{"formula": "lanthanum iridium boride La2IrB10", "sg": "Pbam, orthorhombic", "xc": "r2SCAN", "absorption of a small sphere in water (400 to 700 nm) [μm²/μm³]": 12, "absorption of a small sphere in water (700 to 1350 nm) [μm²/μm³]": 6.8}
{"formula": "Cu2GeTe2Se", "sg": "Imm2, orthorhombic", "xc": "r²SCAN+rVV10", "mean Bader charge (Cu) [e]": 0.25, "mean Bader charge (Ge) [e]": 0.59, "mean Bader charge (Te) [e]": -0.27, "mean Bader charge (Se) [e]": -0.56}
{"formula": "magnesium manganese oxide Mg2Mn3O8", "sg": "Pmn2_1, orthorhombic", "xc": "r²SCAN+U", "electron density of states mass [m_e]": 3.0, "effective density of conduction states at 300 K [per cm³]": 1.3e+20, "distance to the next conduction band of its spin [eV]": 0.00, "distance to the conduction bottom of the other spin [eV]": 0.51, "hole mass [m_e]": 13, "hole density of states mass [m_e]": 11}
{"formula": "Nb-Mo-Ru compound Nb4MoRu", "sg": "P4/mmm, tetragonal", "xc": "r2SCAN", "interband ε2 (3 eV)": 22, "interband ε2 (5 eV)": 17}
{"formula": "Sr2LuBiO6", "sg": "P21/c", "xc": "r2SCAN", "mean Bader basin volume (Sr) [Å³]": 16.7, "mean Bader basin volume (Lu) [Å³]": 11.6, "mean Bader basin volume (Bi) [Å³]": 12.2, "mean Bader basin volume (O) [Å³]": 14.7}
{"formula": "Sr-Pd-Pt-Sn compound Sr2PdPtSn4", "sg": "Amm2, orthorhombic", "xc": "r2SCAN", "absorption of a small sphere in water (400 to 700 nm) [μm²/μm³]": 16, "absorption of a small sphere in water (700 to 1350 nm) [μm²/μm³]": 8.9}
{"formula": "Mn-Ru-Rh compound Mn3RuRh12", "sg": "P4/mmm, tetragonal", "xc": "r2SCAN", "volume [Å³/atom]": 14}
{"formula": "CaBeZr2N4", "sg": "Cmcm", "xc": "r2SCAN", "volume [Å³/atom]": 12}